DFT results

Compound & System & Theory & Remark & Lower bound on log10 of the ratio of uptake rates, Pt(111) to HfO2, at 150 °C & Lower bound on log10 of the ratio of uptake rates, Pt(111) to HfO2, at 250 °C & Upper bound on log10 of the uptake-rate ratio, Pt(111) to HfO2, at 150 °C & Upper bound on log10 of the uptake-rate ratio, Pt(111) to HfO2, at 250 °C \\
\hline
clean Pt(111) vs. amorphous HfO2 with 6.7 OH/nm² & initial uptake of tetrakis(dimethylamido)hafnium after the inhibitor (dimethylamino)trimethylsilane (100 Pa; a full layer wherever it stays), precursor pressure at the surface 10 Pa & transition-state theory on r2SCAN+rVV10 (no better than guessing on published processes) & this method missed its lab check on sticking probabilities; first steps on ideal surfaces, not a film's selectivity; one patch of a glass that a learned potential made; the limits are for a further step that takes 1 s or no time; this approach missed its lab check on selectivity; uptake on HfO2 is rough; uptake on Pt(111) is rough & -2.7 & -1.9 & 10.2 & 8.7 \\